RPBE//rev-vdW-DF2 run on decomposition of surface-bound cyclo[C(C(C)(CH3))CHCHC(CH)CHCH] to adsorbed cyclo[C(C(C)(CH3))CHCHC(C)CHCH] and adsorbed H over Ru(10-11) finished: forward activation barrier from the adsorbed reactant = 0.68 eV
rev-vdW-DF2 run on splitting of Mo(CO)2(NO)* into co-products Mo(CO)(NO)* and CO* on the (110) face of molybdenum (remark: this method missed its lab check; the barrier may be far too high, as the path may not begin at the reactant's lowest pose) finished: forward activation barrier from the adsorbed reactant = 0.53 eV